Calculated properties

Q: What does WC give for FeGa2Te4 in P-42m (-2.4% uniaxial strain along [001]) (remark: not the ground state)?
A: The magnetic moment per atom is 0.56 μ_B/atom.

Q: What does PBEsol give for GeSi₃C₃Sn in R3m?
A: The average volume per atom is 13.8 Å^3/atom.

Q: What does r2SCAN give for LaInO in P4/nmm?
A: The unscreened plasma energy averaged over polarisation directions is 4.377 eV, the in-plane Drude plasma frequency is 5.287 eV, the bare c-axis plasma frequency ωp,c is 1.249 eV, the ρ0λ averaged over transport directions is 18.08 10⁻¹⁶ Ω m², the ρλ perpendicular to the c-axis is 12.74 10⁻¹⁶ Ω m² and the out-of-plane (c-axis) ρλ product is 111.4 10⁻¹⁶ Ω m².

Task: estimate the r2SCAN+rVV10 result for InGeS₃ in P3̄1m.
Answer: formation energy from the elements -0.64 eV atom⁻¹

Task: estimate the r2SCAN result for chalcopyrite zinc germanium arsenide in I4̄2d.
Answer: lowest optical phonon frequency at Γ (imaginary shown as negative) 74.77 cm-1

Q: What does DD-r2SCANH+SOC give for CaSn2O5 in Cmcm?
A: The computed min. direct gap is 4.673 eV.

Q: What does LDA+U give for copper metasilicate in Pmma (uniaxial [010] strain of +1.5%) (remark: not the ground state)?
A: The max. atomic spin moment ms is 0.699 μ_B.

Q: What does rev-vdW-DF2 give for Ti₅WZn₂ in I4/mmm?
A: The density of states within about 0.2 eV of the Fermi energy is 1.408 states/eV per atom.

Task: estimate the r2SCAN result for SiGe3O8 in P-4 (+2.4% biaxial strain in the (001) plane).
Answer: E(ε) − E(0) 2.136 meV atom⁻¹ and mean in-plane normal stress in the tension-positive convention 0.919 GPa

Task: estimate the SevenNet-0 (machine-learned potential) result for ordered Sn₀.₄Si₀.₃Ge₀.₃ in Cm.
Answer: formation energy from the elements 0.09 eV atom⁻¹

Q: What does MACE-MPA-0 (machine-learned potential) give for BaAl₂As₂ in R3̄m?
A: The shear modulus (VRH average) is 30.71 GPa, the isotropic Young's modulus in the Voigt–Reuss–Hill (VRH) scheme is 77.23 GPa, the elastic stiffness c11 is 92.46 GPa, the elastic stiffness c12 is 23.71 GPa, the elastic stiffness c13 is 37.86 GPa and the elastic stiffness c33 is 95.62 GPa.

Q: What does r2SCAN give for K2NbSbO6 in Fm-3m (on the lattice of K2NbBiO6)?
A: The average distance from each atom to its closest neighbor is 2.206 Å and the average nearest-neighbor distance at the 6-coordinate Sb site is 2.044 Å.

Task: estimate the r2SCAN result for ordered Sr₀.₇₅Ca₀.₂₅Se in Cmmm.
Answer: computed VBM–CBM gap 2.62 eV

Q: What does PET-OMat-S (machine-learned potential) give for Pt5GaP in P4/mmm (on the lattice of Pt5SnP)?
A: The lowest optical phonon frequency at Γ (imaginary shown as negative) is 42.63 cm-1.

Task: estimate the r2SCAN result for Cs2SnClBr5 in I4mm (on the lattice of Cs2GeClBr5).
Answer: lowest optical phonon frequency at Γ (imaginary shown as negative) 36.63 cm-1

Q: What does optB88-vdW give for ScMnGe in P6̄2m?
A: The density of states within about 0.4 eV of the Fermi energy is 0.939 states/eV per atom, the spin polarisation in the vicinity of the Fermi level is -29.27 % and the max. atomic spin moment ms is 2.728 μ_B.

Q: What does HSE03 give for LaBiRuAlO₆ in R3 (remark: doubtful: the run may have ended in a false, metastable or unconverged electronic or spin state)?
A: The computed VBM–CBM gap is 0.00 eV.

Task: estimate the PBEsol result for Sn₂Ge₅C in Cmm2 (+0.8% equibiaxial strain in (100)) (remark: without LO-TO splitting).
Answer: highest optical phonon frequency at Γ 477 cm-1

Task: estimate the LAK result for ordered In₀.₄Ga₀.₆As₀.₈P₀.₂ in I4̄m2 (remark: doubtful: it includes the strain energy of another functional's geometry).
Answer: formation energy from the elements -0.45 eV atom⁻¹

Task: estimate the vdW-DF-cx result for MoCu4Al3 in P4/mmm (remark: doubtful: it includes the strain energy of another functional's geometry).
Answer: formation energy from the elements -0.06 eV atom⁻¹

Q: What does PET-MAD-S 1.6 (machine-learned potential) give for MgCd4Se5 in R3m?
A: The shear modulus (VRH average) is 16.01 GPa, the isotropic Young's modulus in the Voigt–Reuss–Hill (VRH) scheme is 43.23 GPa, the elastic stiffness c11 is 73.85 GPa, the elastic stiffness c12 is 37.66 GPa, the elastic stiffness c13 is 32.70 GPa and the elastic stiffness c33 is 79.86 GPa.

Q: What does LDA give for Ti₂NbIn in Fm3̄m?
A: The average volume per atom is 16.9 Å^3/atom.

Task: estimate the r2SCAN+D4 result for NaSr2O6I in R-3.
Answer: average volume per atom 13.4 Å^3/atom

Task: estimate the BEEF-vdW result for NbAg₄ in I4/m (-3% equibiaxial strain in (001)) (remark: without LO-TO splitting).
Answer: highest optical phonon frequency at Γ 180 cm-1

Q: What does rev-vdW-DF2 give for HfSi₂C₃ in P3m1?
A: The computed min. direct gap is 1.112 eV.

Q: What does HSE06 give for Mo₄W₅ in P3̄m1 (at the lattice parameters of Ta₄W₅)?
A: The lowest optical phonon frequency at Γ (imaginary shown as negative) is 116.5 cm-1.

Task: estimate the BLYP result for CsScS₂ in R3̄m.
Answer: computed VBM–CBM gap 1.77 eV

Task: estimate the HSE06 result for ordered Co₂Al₂Si₀.₅Ge₀.₅ in C2/m.
Answer: average volume per atom 12.8 Å^3/atom

Task: estimate the MACE-MPA-0 (machine-learned potential) result for ordered InP₀.₈Sb₀.₂ in Imm2 (-3.6% biaxial strain in (100), no Poisson relaxation).
Answer: lowest optical phonon frequency at Γ (imaginary shown as negative) 37.77 cm-1

Q: What does PBEsol give for titanium orthosilicate in I4̄?
A: The lowest optical phonon frequency at Γ (imaginary shown as negative) is 25.58 cm-1.

Q: What does mBEEF give for BaSrInRh₃O₈ in R3m (remark: doubtful: the cell and its end members may not have kept one structure)?
A: The ΔE_mix vs. R3m Sr₂InRh₃O₈ and R3m Ba₂InRh₃O₈ is 11.33 meV atom⁻¹.

Task: estimate the PBEsol result for GaAlNAs in Cc.
Answer: longitudinal sound speed in the polycrystalline material 6.383 km/s, shear sound speed (polycrystalline) 3.575 km/s and Debye temperature from elastic wave velocities 472.2 K